{"formula": "SbSnV₂", "sg": "Pmma", "case": "2 + 2 superlattice", "xc": "r2SCAN meta-GGA", "D_calc [g/cm3]": 7.281, "mean nearest-neighbour distance [Å]": 2.715, "length of lattice vector a [Å]": 9.447, "lattice parameter b [Å]": 4.554, "lattice constant c [Å]": 10.89, "mean Sn–neighbor distance (6 nearest neighbors) [Å]": 2.759}
{"formula": "WS₂ (tungsten disulphide)", "sg": "R3̄m", "xc": "r2SCAN+D3(BJ)", "D_calc [g/cm3]": 7.655, "mean nearest-neighbour distance [Å]": 2.416, "length of lattice vector a [Å]": 3.203, "lattice constant c [Å]": 18.16, "mean W–neighbor distance (6 nearest neighbors) [Å]": 2.416, "experiment": "WS2 (C7, P63/mmc): density = 7.5 g/cm³"}
{"formula": "YSiGe", "sg": "P6/mmm", "case": "3 + 3 superlattice", "xc": "r2SCAN meta-GGA", "D_calc [g/cm3]": 5.136, "mean nearest-neighbour distance [Å]": 2.672, "length of lattice vector a [Å]": 4.237, "lattice constant c [Å]": 23.67, "mean Si–neighbor distance (3 nearest neighbors) [Å]": 2.446, "mean Ge–neighbor distance (3 nearest neighbors) [Å]": 2.446}
{"formula": "Al₂Co₂CuIn₂Ni", "sg": "Pmm2", "case": "1 + 1 superlattice", "xc": "DFT (PBEsol)", "D_calc [g/cm3]": 8.053, "mean nearest-neighbour distance [Å]": 2.573, "length of lattice vector a [Å]": 3.018, "lattice parameter b [Å]": 4.220, "lattice constant c [Å]": 8.480, "mean Al–neighbor distance (8 nearest neighbors) [Å]": 2.598}
{"formula": "BaNi₂Sn₂Sr", "sg": "P2₁/m", "case": "2 + 2 superlattice", "xc": "r2SCAN meta-GGA", "D_calc [g/cm3]": 6.053, "mean nearest-neighbour distance [Å]": 2.665, "length of lattice vector a [Å]": 5.847, "lattice parameter b [Å]": 4.436, "lattice constant c [Å]": 12.50, "lattice angle β of the conventional cell [deg]": 101.1}
{"formula": "Hg5ZnSeSTe4", "sg": "P3m1", "case": "1 + 1 superlattice", "xc": "r2SCAN meta-GGA", "D_calc [g/cm3]": 7.369, "mean nearest-neighbour distance [Å]": 2.678, "length of lattice vector a [Å]": 4.476, "lattice constant c [Å]": 21.94, "mean nearest-neighbour (NN) separation for sulfur [Å]": 2.550, "mean nearest-neighbour (NN) separation for selenium [Å]": 2.448}
{"formula": "TaW2", "sg": "Fd-3m", "xc": "r2SCAN meta-GGA", "D_calc [g/cm3]": 17.52, "mean nearest-neighbour distance [Å]": 2.791, "length of lattice vector a [Å]": 7.464, "mean W–neighbor distance (6 nearest neighbors) [Å]": 2.639}
{"formula": "AlPd₂Sn", "sg": "Pmc2₁", "case": "1 + 1 superlattice", "xc": "r2SCAN meta-GGA", "D_calc [g/cm3]": 8.520, "mean nearest-neighbour distance [Å]": 2.562, "length of lattice vector a [Å]": 3.439, "lattice parameter b [Å]": 6.659, "lattice constant c [Å]": 6.102, "mean Sn–neighbor distance (6 nearest neighbors) [Å]": 2.680}
{"formula": "Cu₆InSn", "sg": "P4/nmm", "case": "2 + 2 superlattice", "xc": "r2SCAN meta-GGA", "D_calc [g/cm3]": 9.180, "mean nearest-neighbour distance [Å]": 2.687, "length of lattice vector a [Å]": 3.837, "lattice constant c [Å]": 15.10, "mean Sn–neighbor distance (12 nearest neighbors) [Å]": 2.701, "mean In–neighbor distance (12 nearest neighbors) [Å]": 2.698}
{"formula": "Hf₃PdPtZr₃", "sg": "R3̄", "case": "2 + 2 superlattice", "xc": "r2SCAN meta-GGA", "D_calc [g/cm3]": 11.53, "mean nearest-neighbour distance [Å]": 2.749, "length of lattice vector a [Å]": 7.684, "lattice constant c [Å]": 18.77, "mean Zr–neighbor distance (14 nearest neighbors) [Å]": 3.172, "mean Hf–neighbor distance (14 nearest neighbors) [Å]": 3.139}
{"formula": "CuNiRh₄W₂", "sg": "P4/nmm", "case": "2 + 2 superlattice", "xc": "r2SCAN meta-GGA", "D_calc [g/cm3]": 13.79, "mean nearest-neighbour distance [Å]": 2.654, "length of lattice vector a [Å]": 3.854, "lattice constant c [Å]": 14.61, "mean Cu–neighbor distance (12 nearest neighbors) [Å]": 2.679, "mean Ni–neighbor distance (12 nearest neighbors) [Å]": 2.678}
{"formula": "Al₄Co₆FeNi", "sg": "Pmmm", "case": "1 + 1 superlattice", "xc": "DFT (PBEsol)", "D_calc [g/cm3]": 7.187, "mean nearest-neighbour distance [Å]": 2.422, "length of lattice vector a [Å]": 2.833, "lattice parameter b [Å]": 5.607, "lattice constant c [Å]": 8.380, "mean Fe–neighbor distance (8 nearest neighbors) [Å]": 2.395}
{"formula": "Ti₄V", "sg": "I4/m", "xc": "r2SCAN meta-GGA", "D_calc [g/cm3]": 4.877, "mean nearest-neighbour distance [Å]": 2.648, "length of lattice vector a [Å]": 7.188, "lattice constant c [Å]": 3.194, "mean V–neighbor distance (8 nearest neighbors) [Å]": 2.648}
{"formula": "AgAuO₄P₂", "sg": "Pm", "case": "2 + 2 superlattice", "xc": "HSE06+D3", "D_calc [g/cm3]": 5.743, "mean nearest-neighbour distance [Å]": 1.694, "length of lattice vector a [Å]": 5.316, "lattice parameter b [Å]": 2.734, "lattice constant c [Å]": 17.15, "lattice angle β of the conventional cell [deg]": 91.94}
{"formula": "BiEr₂Se", "sg": "R3̄m", "xc": "DFT (PBEsol)", "D_calc [g/cm3]": 9.462, "mean nearest-neighbour distance [Å]": 2.977, "length of lattice vector a [Å]": 4.239, "lattice constant c [Å]": 21.06, "mean Bi–neighbor distance (6 nearest neighbors) [Å]": 3.085}
{"formula": "RbAlAs", "sg": "C2/m", "xc": "HSE06 hybrid DFT", "D_calc [g/cm3]": 3.707, "mean nearest-neighbour distance [Å]": 2.779, "length of lattice vector a [Å]": 10.90, "lattice parameter b [Å]": 4.097, "lattice constant c [Å]": 8.643, "lattice angle β of the conventional cell [deg]": 119.6}
{"formula": "Al₂BCZr₆", "sg": "R3̄m", "case": "2 + 2 superlattice", "xc": "r2SCAN meta-GGA", "D_calc [g/cm3]": 5.449, "mean nearest-neighbour distance [Å]": 2.464, "length of lattice vector a [Å]": 6.456, "lattice constant c [Å]": 31.61, "mean C–neighbor distance (6 nearest neighbors) [Å]": 2.264, "mean B–neighbor distance (6 nearest neighbors) [Å]": 2.300}
{"formula": "CuAu-ordered copper indium diselenide", "xc": "r2SCAN meta-GGA", "D_calc [g/cm3]": 5.680, "mean nearest-neighbour distance [Å]": 2.473, "length of lattice vector a [Å]": 4.124, "lattice constant c [Å]": 5.781, "mean Se–neighbor distance (4 nearest neighbors) [Å]": 2.522, "experiment": "CuInSe2 (chalcopyrite, I-42d): density = 5.77 g/cm³"}
{"formula": "IrRhTi", "sg": "P2/m", "case": "1 + 1 superlattice", "xc": "r2SCAN meta-GGA", "D_calc [g/cm3]": 13.18, "mean nearest-neighbour distance [Å]": 2.661, "length of lattice vector a [Å]": 5.383, "lattice parameter b [Å]": 3.887, "lattice constant c [Å]": 8.544, "lattice angle β of the conventional cell [deg]": 104.8}
{"formula": "Cu₃SiSr", "sg": "P4/nmm", "xc": "r2SCAN meta-GGA", "D_calc [g/cm3]": 5.800, "mean nearest-neighbour distance [Å]": 2.548, "length of lattice vector a [Å]": 6.041, "lattice constant c [Å]": 4.806, "mean Sr–neighbor distance (16 nearest neighbors) [Å]": 3.232}
{"formula": "AuZn₂", "sg": "Fm3̄m", "xc": "r2SCAN meta-GGA", "D_calc [g/cm3]": 9.993, "mean nearest-neighbour distance [Å]": 2.605, "length of lattice vector a [Å]": 6.017, "mean Zn–neighbor distance (4 nearest neighbors) [Å]": 2.605}
{"formula": "Al₂CaPd₄Sr", "sg": "Pmm2", "case": "1 + 1 superlattice", "xc": "r2SCAN meta-GGA", "D_calc [g/cm3]": 5.938, "mean nearest-neighbour distance [Å]": 2.696, "length of lattice vector a [Å]": 4.263, "lattice parameter b [Å]": 6.873, "lattice constant c [Å]": 5.797, "mean Sr–neighbor distance (14 nearest neighbors) [Å]": 3.398}
{"formula": "CrNV", "sg": "P3̄1m", "case": "2 + 2 superlattice", "xc": "r2SCAN meta-GGA", "D_calc [g/cm3]": 6.550, "mean nearest-neighbour distance [Å]": 1.941, "length of lattice vector a [Å]": 4.819, "lattice constant c [Å]": 8.845, "mean Cr–neighbor distance (3 nearest neighbors) [Å]": 1.934, "mean V–neighbor distance (3 nearest neighbors) [Å]": 1.971}
{"formula": "BaS₆Sr", "sg": "C2", "case": "1 + 1 superlattice", "xc": "HSE06 hybrid DFT", "D_calc [g/cm3]": 3.184, "mean nearest-neighbour distance [Å]": 2.312, "length of lattice vector a [Å]": 8.202, "lattice parameter b [Å]": 7.495, "lattice constant c [Å]": 7.080, "lattice angle β of the conventional cell [deg]": 90.53}